First-principles data

crystal	system	method	remark	result
low-density amorphous InGaZnO₄ (5.53 g/cm³)	O atom (bonded to 4 In at 2.10 to 2.33 Å), undefected host, quenched structure no. 8	r2SCAN meta-GGA	such values missed their lab check; a learned potential made the glass	¹⁷O quadrupole coupling C_Q (eQV_zz/h) 2.14 MHz; quadrupolar asymmetry parameter η_Q 0.64
amorphous SiO₂ surface bearing 4.1 OH groups per nm²	PH3 adsorbed, cell footprint 1.45 nm²	transition-state theory on rev-vdW-DF2//r2SCAN+rVV10	not checked against measurements; one patch of a glass that a learned potential made; the slab has a lower form	Arrhenius E_a for molecular desorption at 250 °C 0.35 eV; log10 of the molecular desorption rate constant in s⁻¹ at 150 °C 10.5; log10 of the molecular desorption rate constant in s⁻¹ at 250 °C 11.3; log10 of the molecular desorption rate constant in s⁻¹ at 350 °C 11.9; log10 of the molecular desorption rate constant in s⁻¹ at 450 °C 12.2